Simulation summary

GGA-PBEsol predicts that the (010) surface of monoclinic Ge1 P2 Si1 (Cm, #8) (6.9 Å slab) has a ⟨d<sub>NN</sub>⟩ of 2.254 angstrom, a film thickness (nucleus to nucleus) of 6.368 angstrom and a shortest interatomic distance d<sub>min</sub> of 2.200 angstrom.
GGA-PBEsol gives a (001) film of Pb (about 7 Å thick, with Bi for the outermost Pb) a workfunction of 4.5 eV.
DFT-LDA predicts that a nanosheet of monoclinic Ge1 Se4 Sn1 (P2/m, #10) (N = 2 layers) has a workfunction of 5.9 eV.
PBE+D3(BJ) predicts that Cl substituting for S (Cl<sub>S</sub>) (next to 3 W) in hexagonal Nb1 S4 W1 (P-6m2, #187) (6.25% Cl doping, +3% biaxial strain in the (0001) plane) has an a-axis lattice constant of 3.324 angstrom, a c of 11.81 angstrom, an average distance from the impurity site to the 3 nearest atoms of 2.512 angstrom and a relative change in mean atomic volume of -0.974 %.
PET-OMAD-S+D3(BJ) (machine-learned potential) gives a nanosheet of monoclinic Hf2 S6 Zr1 (C2/m, #12) (1 monolayer) a cleavage energy E<sub>cl</sub> of 0.7 J/m2.
r2SCAN+rVV10 gives the (001) surface of orthorhombic Ag1 Ca1 (Cmcm, #63) (9.4 Å slab) a workfunction of 3.2 eV.
GGA-PBEsol predicts that Sb substituting for Ge (Sb<sub>Ge</sub>) in rhombohedral Ca1 Ge1 Si1 (R3m, #160) (6.25% Sb-doped) has an electronic density of states near the Fermi level (within about 0.4 eV) of 0.281 states/eV per atom.
GGA-PBEsol gives a neutral vanadium-on-Nb antisite defect in tetragonal Nb2 O10 Ta1 V1 (P-4, #81) (28-site supercell) a calculated widest DOS gap near the Fermi level E<sub>F</sub> of 1.591 eV and a calculated E<sub>LUMO</sub> − E<sub>HOMO</sub> of 1.591 eV.
GGA-PBE gives a slab model of the (110) surface of C1 Ta1 (thickness ~8 Å, Hf replacing the outermost Ta atoms) (remark: doubtful) an electronic density of states near the Fermi level (within about 0.2 eV) of 0.445 states/eV per atom.
PBE+D3(BJ) gives cubic Ca3 La1 (Pm-3m, #221) (remark: doubtful: it includes the strain energy of another functional's geometry) a ΔH<sub>f</sub> of 0.1 eV per atom.
DFT-LDA predicts that a neutral Al-on-vanadium antisite defect (Al<sub>V</sub>) in hexagonal Al1 V1 (P-6m2, #187) (36-site supercell) has an electronic density of states near the Fermi level (within about 0.4 eV) of 0.813 states/eV per atom.
r²SCAN predicts that the (110) surface of tetragonal Ge2 Th1 (I4<sub>1</sub>/amd, #141) (4.3 Å slab) has a calculated energy gap of 0.0 eV.
rev-vdW-DF2 predicts that trigonal Pt3 Se5 Te1 (P31m, #157) has an electronic density of states near the Fermi level (within about 0.4 eV) of 0.309 states/eV per atom.
r²SCAN gives the (010) surface of PdNiGe2 (Pmn21) (11.2 Å film) a workfunction of 4.6 eV.
GGA-PBEsol predicts that the (110) surface of tetragonal Ca3 Cd1 O4 (P4/mmm, #123) (9.5 Å slab) has a valence band maximum below the vacuum level of 4.2 eV.
GGA-PBEsol predicts that a neutral K-on-Sb antisite in K2SbNbO6 (Pmm2) (40-atom cell) (remark: doubtful: the moment doesn't fit the electron count, so bands are partly filled on this k-mesh) has a total magnetization of the cell of 1.76 μB and a highest spin moment of any atom of 0.230 μB.
SevenNet-l3i5 (machine-learned potential) predicts that monoclinic Hf1 O1 S3 Sn1 (Cm, #8) (remark: doubtful: the cell and its end members may not have kept one structure) has a formation energy referenced to the P-421m phases of HfSnO<sub>4</sub> and HfSnS<sub>4</sub> of 50.66 meV per atom.
AM05 predicts that rhombohedral Au4 Cd1 Zn3 (R-3m, #166) has an average volume per atom of 16 A^3/atom.
GGA-PBEsol gives the (100) surface of tetragonal Ge1 O4 Sn1 (P-42<sub>1</sub>m, #113) (6.9 Å slab) a ⟨d<sub>NN</sub>⟩ of 1.890 angstrom, a film thickness (nucleus to nucleus) of 6.698 angstrom and a shortest interatomic distance d<sub>min</sub> of 1.807 angstrom.
GGA-PBEsol gives a neutral Mg-site vacancy (V<sub>Mg</sub>) in perovskite KMgF<sub>3</sub> (40-site supercell) a total magnetization of the cell of 2 μB and a highest spin moment of any atom of 0.199 μB.
r2SCAN+rVV10 gives a neutral Hf-site vacancy (V<sub>Hf</sub>) in trigonal Hf1 Te4 Ti1 (P-3m1, #164) (24-site supercell) an electronic density of states near the Fermi level (within about 0.4 eV) of 0.515 states/eV per atom.
GGA-PBEsol gives Ag2PdSn (Pmmn) a ΔH<sub>f</sub> of -0.2 eV per atom.
rev-vdW-DF2 gives Hf at a substitutional site (Hf<sub>W</sub>) in bcc W (1 out of 32) (remark: doubtful: it includes the strain energy of another functional's geometry) a substitutional energy of -0.2 eV.
DFT-LDA predicts that Ba2SrSn3O9 (P-3m1) has a calculated widest DOS gap near the Fermi level E<sub>F</sub> of 1.290 eV and a calculated E<sub>LUMO</sub> − E<sub>HOMO</sub> of 1.290 eV.